TiCrN2 (P4/mmm) (+2.4% biaxial strain in the (110) plane, other dimensions held) was studied in DFT-LDA, where its average DOS within approximately ±0.2 eV of the Fermi level equals 0.481 states/eV per atom, its average Fermi velocity equals 4.375 10⁵ m/s, its spin polarization near E_F equals 17.21 %, its maximum local spin moment equals 2.178 Bohr magnetons, its E(ε) − E(0) equals 22.38 meV/atom and its mean in-plane stress σ_∥ (positive = tensile) equals 16.22 GPa. ordered Al0.75In0.25 (I4/mmm) (+2% biaxial strain in the (001) plane) was studied in DFT (PBEsol) (remark: doubtful: the k-mesh, or the interpolation on it, may be too coarse), where its lowest ω_opt(Γ) (< 0 if imaginary) equals 132.4 1/cm.